Calculations on a-Al2O3/a-InGaZn4O7 interface with a nearby oxygen vacancy (6.4 Å into the amorphous InGaZn4O7 from interface 1, total charge 0, reaction: the O vacancy + H2 → 2 H on its cations) with r2SCAN+rVV10 (remark: one path at one site in one model; not checked against measurements) yield a forward energy barrier of 0.93 eV, a reverse barrier of 1.20 eV and a ΔE = E_final − E_initial of -0.27 eV.
With transition-state theory on r2SCAN+rVV10, we obtain for bis(ethylcyclopentadienyl)ruthenium adsorbed on a full inhibitor layer of benzoic acid (bound by PhCOOH + NH2* → C7H5O2* + NH3; 4.3 per nm²), less one molecule per cell, on a-Si3N4 slab terminated by NH2 (4.3 nm⁻²) and NH (4.3 nm⁻²) (cell footprint 1.16 nm², gas pressure set to 10 Pa) (remark: not checked against measurements; one patch of a glass that a learned potential made; the slab has a lower form; with estimated vibrations) a log10 of the equilibrium fractional coverage by the intact molecule at 250 °C, ignoring reactions of -7.1.
Calculations on the band of the bend of SiH bonded to three Si (mixed with the symmetric Si-C stretch of CH3 bonded to Si; 3 modes per cell) at the reacting site after the step Si-H* + SiMe3Cl → Si-SiMe3* + HCl on (2×1)-reconstructed Si(100) surface with each dimer atom capped by a single H (in-plane cell area of 1.2 nm²) with DFT-PBEsol (remark: not checked against measurements; the product may have lower forms) yield a per-cell infrared absorption intensity for light polarized normal to the surface of 4.8 km/mol.
With DD-PBE0, we obtain for a single Cl-for-O substitution in amorphous-phase InGaZnO4 (at EF = E_CBM, against ½Cl2 and ½O2) (remark: a learned potential made the glass; not checked against measurements; some of its traps are shallow in r2SCAN, and may ionise in a larger cell) a std. dev. of formation energy over sites, q = -1 of 0.65 eV.
Calculations on gaseous CuCl2 (name: copper dichloride) with ωB97X-D3(BJ) yield a zero-point energy EZP of 0.064 eV.
Calculations on dissociative electron ionisation of an isolated InCl3(PH3) molecule into InCl2(PH3)⁺, atomic chlorine and 2 outgoing electrons with r2SCAN-D4//ωB97X-D3(BJ) (remark: not checked against measurements) yield an Eth (thermochemical, 0 K) of 10.93 eV.
With rev-vdW-DF2, we obtain for *BH2N(C(CH3)(NCH3))(CH3) → *Me-amd + *BH2 over Cu(111) (Me-amd: N,N'-dimethylacetamidinate) (remark: this method missed its lab check) a forward activation barrier from the adsorbed reactant of 1.13 eV and an apparent activation barrier, referenced to the gas-phase reactant of -0.04 eV.
With PBEsol on r2SCAN geometries, we obtain for Na migration by the vacancy mechanism in NiAl [Pm-3m] (on Ni's site, paired with a vacancy of Ni, rich limits set by the pure elements or spontaneous vacancies, ignoring other compounds) (remark: the same calculation in r2SCAN missed its lab check; an upper bound; diffusion in real samples may be far faster) an Ea for diffusion, equilibrium cv, Ni-rich of 3.74 eV and an Ea for diffusion, equilibrium cv, Al-rich of 2.63 eV.
With optB88-vdW on rev-vdW-DF2 geometries, we obtain for an ordered monolayer of the phosphonic acid C4H11O3P (R-PO(OH)2 → RPO3H* + ½ H2, R = butyl) on clean Au(111) (remark: this kind of calculation missed its lab check; without the herringbone reconstruction) an optimal packing density among 3.43, 3.92 and 4.58 (lowest energy per molecule) of 4.58 molecules/nm².
Calculations on CH3C(C)CH(ads) → CH3CC(ads) + CH(ads) on W(110) with harmonic transition-state theory on rev-vdW-DF2 (remark: this method missed its lab check on barriers) yield a log₁₀ of the forward rate constant kf (s⁻¹) at 200 °C of 8.7, a log₁₀ of the forward rate constant kf (s⁻¹) at 300 °C of 9.4, a log₁₀ of the forward rate constant kf (s⁻¹) at 400 °C of 9.9 and a log10 of the site-normalized backward rate constant in s⁻¹ at unit coverages, 300 °C of -1.7.
With HSE06 on r2SCAN+rVV10 geometries, we obtain for Nb-substituted 2H-WS2 (P63/mmc, 3.12% of W replaced, N_Nb = 5.7×10²⁰ cm⁻³) (bulk layered material, ordered neutral dopants, lattice constants fixed at pristine r2SCAN+rVV10 values, SOC neglected) (remark: this method missed its lab check) an optical effective mass of the undoped host at the same hole concentration in the rigid-band approximation of 0.715 m₀ and an unscreened plasmon energy of the undoped host at matched hole density in the rigid-band approximation (RBA) of 1.05 eV.
With HSE06 + Boltzmann transport with a constant mean free path, we obtain for Pt2MgCa2 [Immm] (r2SCAN-optimized geometry with lattice parameters a < b < c) (remark: the same calculation in r2SCAN missed its lab check) a Hall carrier density at 295 K from the absolute value of the average Hall coefficient of 6.03 ×10²² cm⁻³ and a Hall mobility at 295 K divided by the mean free path in nm of 0.699 cm²/(V s).
With r2SCAN ΔSCF on r2SCAN+rVV10 geometries, we obtain for a C atom (in CHO2; bonded to H and 2 O) of reacted HCOOH (split into CHO2 (on Ti) and H (on N)) on pristine TiN (100) facet (at a coverage of 0.86/nm²) (remark: its lab check passed, but had no case like this; other products may be lower) a binding energy of the C 1s photoemission line (zero at the Fermi level, calibrated using one measured line) of 287.52 eV.
Calculations on a defect pair of the H interstitial and C on the O site in m-HfO2 (3-fold Hf-coordinated O site, mean distance 2.08 Å, total magnetic moment 0 μB for q = +1 and 1 μB for q = 0) with HISS (remark: it has rearranged away from the named sites; a lower electronic state was found; one charge is never the lowest (negative U); such values missed their lab check) yield a reorganization energy in charge state +1, from the optimized geometry of charge state 0 of 2.52 eV.
Calculations on the polar Pca2₁ phase of Hf0.5Zr0.5O2 with 3.12 cat.% Sr and compensating vacancies on 1.56% of O sites ((001) film, in-plane biaxial strain +3%, a single quasi-random Zr16Hf15SrO63 configuration) with DFT (LDA) (remark: not checked against measurements) yield a cell parameter a of 5.364 Å, a lattice constant b of 5.153 Å and a lattice constant c of 4.944 Å.
With ωB97M-V/SMD//B3LYP-D4, we obtain for the cleavage of the Si–Ge bond by aqueous OH⁻ in the Si(GeH3)3-GeH3 cluster model of SiGe (with 3 extra explicit water molecules and 1 M etchant, via an associative route) (remark: this method missed its lab check) a free energy of the pre-reaction complex with respect to the isolated reactants at 25 °C of 28.9 kJ mol⁻¹, a G(TS1) − G(separated reactants) for Si–O formation at 25 °C of 55.5 kJ mol⁻¹, a G(first intermediate, adduct) − G(separated reactants) at 25 °C of 33.2 kJ mol⁻¹, a relative Gibbs energy ΔG of INT2 (bond cleaved, incoming group bound to the central atom, 25 °C, separated reactants as zero) of 31.0 kJ mol⁻¹, a Gibbs free energy of TS3 (H transfer) relative to the separated reactants at 25 °C of 40.2 kJ mol⁻¹ and a free energy of the product complex with respect to the isolated reactants at 25 °C of -46.1 kJ mol⁻¹.
Calculations on a defect pair of an O monovacancy and N on the O site in α-quartz SiO2 (net charge -1 e) with DFT-r2SCAN yield a net atomic charge from Bader analysis for one Si atom 0.8 Å from the center of the defect of 2.75 e, a net atomic charge from Bader analysis for one O atom 2.2 Å from the center of the defect of -1.64 e, a net atomic charge from Bader analysis for one O atom 2.3 Å from the center of the defect of -1.62 e, a net atomic charge from Bader analysis for one Si atom 2.3 Å from the center of the defect of 2.06 e, a net atomic charge from Bader analysis for one Si atom 2.7 Å from the center of the defect of 3.18 e and a net atomic charge from Bader analysis for one O atom 3.1 Å from the center of the defect of -1.62 e.
With rev-vdW-DF2, we obtain for the activated complex for fluorine diffusion into the silicon-terminated (111) face of NiSi2 (F areal density 2.0 nm⁻², path endpoints: lowest-energy sites on the surface and up to 2.58 Å below it) (remark: a whole plane shifted sideways, so it may depend on the slab's size) a greatest distance moved by a host atom of 0.51 Å and a host strain energy E_strain of 1.73 eV.
With r2SCAN-D4//ωB97X-D3(BJ), we obtain for gaseous FeCl2(CO)2⁺ (sextet, cation of: dicarbonyldichloroiron) (remark: a ground state's spin is unsure) a change in electronic energy from sextet to quartet of -0.03 eV.
Calculations on a native Si interstitial in zinc blende SiGe (chemically ordered alloy, total spin moment of 0 μ_B in the +2 charge state and 1 μ_B in the +1 charge state) with DFT-HSE06 (remark: it has rearranged away from the named sites; one charge is never the lowest (negative U); one vibration describes it poorly; such barriers missed their lab check, and real ones can be far lower) yield a ΔEb for hole capture, q = +1 (classical, from potential energy curves along the configuration coordinate) of 0.01 eV.
With r2SCAN+rVV10, we obtain for anatase TiO2 with 2 Hf for Ti in 8 formula units (one quasi-random cell, stress-free, space group C2/m) (remark: not checked against measurements; functionals give different space groups) an effective number of neighbours coordinating hafnium of 6, a largest hafnium shift from the ideal position of 0.06 Å and a largest oxygen shift from the ideal position of 0.14 Å.
Calculations on a Cl atom (bonded to Si; one of 2 alike) of intact adsorbed Si2Cl6 on bare RuAl(110) (coverage 1.00 per nm²) with RPBE ΔSCF on r2SCAN+rVV10 geometries (remark: not checked against measurements; at best metastable, as a reacted form is lower; a charge-transfer final state, so the main line may lie higher) yield a ΔBE(Cl 2p3/2) vs. Cl bonded to Si in Si2Cl6(g) (adsorbate-free surface work function Φ added) of -1.33 eV.
Calculations on CH2C* → CHC* + H* on Ru(0001) with rev-vdW-DF2 yield a d(C–H) at the transition state for the bond being cleaved of 1.48 Å, a modulus of the imaginary harmonic frequency of the transition structure on a rigid slab of 809 cm-1, a Bader charge on the adsorbate in the transition state (net) of -0.71 e and a ZPE correction to the forward barrier of -0.18 eV.
With r2SCAN+rVV10, we obtain for one H2 molecule in amorphous SiCN:H dielectric whose H atomic fraction is 21% (represented by Si46N32C26H28) (at rest in the lowest-energy site of one cell, centered 2.16 Å from the nearest atom of the pristine glass, shortest H–H contact 2.15 Å) (remark: the glass is a bond-switching model; for the intact gas, which may also react with the glass) a sum of the net Bader charges of the molecule's atoms of -0.01 e, a molecular bond length of 0.751 Å, a max. glass-atom displacement of 0.02 Å and a glass strain energy of 0.00 eV.
With B2GP-PLYP-D3(BJ)//ωB97X-D3(BJ), we obtain for the gas-phase dissociative electron attachment e⁻ + ZnMe(NiPr2) → Zn(NiPr2) + CH3⁻ (remark: not checked against measurements) an Eth (thermochemical, 0 K) of 3.25 eV.
With DFT-HSE06, we obtain for a Ga dangling bond (backed by three As) with added OH near the interface of Al2O3 on In0.5Ga0.5As(110) (0.8 Å into the In0.5Ga0.5As from interface 2, the lower (110) face of In0.5Ga0.5As against Al2O3) (remark: one site in one model; the site was built around H, so may be tight; a lower structure may be missing; the passivant also bonds to other atoms; includes a wider rearrangement of the stack; not checked against measurements) an EB vs. free OH radical, positive if bound, constant charge 0 of 5.23 eV, a binding energy (positive if bound) relative to a free OH radical (Fermi level at the VBM of In0.5Ga0.5As) of 4.01 eV, a binding energy (positive if bound) relative to a free OH radical (Fermi level at mid-gap of In0.5Ga0.5As) of 4.27 eV and a binding energy (positive if bound) relative to a free OH radical (Fermi level at the CBM of In0.5Ga0.5As) of 4.53 eV.
With DD-PBE0, we obtain for N on O's site in amorphous In-Ga oxide (In:Ga = 1:5) (at an O site originally bonded to Ga at 1.84 Å, Ga at 1.90 Å, Ga at 1.98 Å) (remark: a learned potential made the glass; not checked against measurements, and a related check on crystals missed; a single hole may be bound too weakly; one site in one model; includes a lasting rearrangement of the glass) a trap depth Ec − Et (0/-) of 1.61 eV and a trap level Et − Ev (0/-) of 2.77 eV.
With r2SCAN+rVV10 on r2SCAN geometries, we obtain for an added Co atom in a-Si3N4 (charge state +1, EF at midgap, averaged over the lowest-energy site of each cell) (remark: not checked against measurements; a learned potential made the glass; the guest binds to a flaw of the glass in some cells) a heat of solution relative to bulk Co of 1.39 eV and a solution energy referenced to the isolated Co atom of -3.50 eV.
With DFT-PBEsol, we obtain for a single W adatom on the Mo(110) surface whose outermost layer is one-quarter Al (remark: not checked against measurements; the added element's arrangement is assumed) a lowest hopping diffusion barrier of 1.654 eV.
Calculations on a hydroxyl's O at interstitial H (charge +1) in amorphous phase of In-Ga-Zn-O with 2:1:1 cation stoichiometry with DFT-r2SCAN (remark: such values missed their lab check; a learned potential made the glass; some sites aren't minima in HSE06; some sites include a lasting rearrangement of the glass) yield a size of the quadrupole coupling C_Q of ¹⁷O (mean over the 4 sites where it's bonded to 1 In, 1 Ga and 1 Zn) of 4.07 MHz.
Calculations on CO on Si-terminated CoSi2(111) with 16.1 preadsorbed Si atoms per nm² (in-plane cell area 1.12 nm²) with optB88-vdW//rev-vdW-DF2 (remark: the same calculation in rev-vdW-DF2 missed its lab check on clean surfaces) yield an adsorption energy E_ads (negative = bound) of -0.20 eV and a coverage-induced change in adsorption energy from the clean surface (positive if weaker) of 1.25 eV.
With scalar-relativistic MP2, we obtain for an isolated pair of neutral Ga and Mo atoms (lowest electronic state found, classical scattering by the repulsive part of the potential, by centre-of-mass energy) (remark: not checked against measurements) a σMT(E = 100 eV) of 4.23 Å², a σMT(E = 300 eV) of 2.63 Å² and a σMT(E = 1000 eV) of 1.43 Å².